Relaxed structures from a DFT study of the gas-phase abstraction TaH3Cp2 + CH3 → TaH2Cp2 + CH4

They can include metastable forms and fragments. Learned potentials proposed many of the starting structures.

The reactants' complex (11 C, 16 H and 1 Ta atoms, doublet), relaxed in ωB97X-D3(BJ):
28
pbc="F F F"
Ta 0.337 0.514 -0.545
C -1.097 2.443 -0.466
H -1.204 3.109 -1.318
C -1.886 1.298 -0.193
H -2.706 0.927 -0.806
C -1.432 0.73 1.037
H -1.838 -0.154 1.527
C -0.364 1.525 1.52
H 0.185 1.371 2.446
C -0.135 2.569 0.578
H 0.628 3.341 0.653
C 1.228 -1.719 -0.573
H 1.886 -2.08 0.214
C 1.64 -1.069 -1.772
H 2.665 -0.835 -2.052
C 0.478 -0.802 -2.552
H 0.463 -0.343 -3.538
C -0.649 -1.244 -1.817
H -1.688 -1.177 -2.139
C -0.185 -1.811 -0.591
H -0.803 -2.248 0.193
H 1.866 1.377 -0.724
H 1.534 0.288 0.714
H 0.529 1.519 -1.964
C 0.127 -1.881 3.032
H -0.505 -1.485 3.83
H 0.22 -2.962 2.905
H 0.705 -1.201 2.4
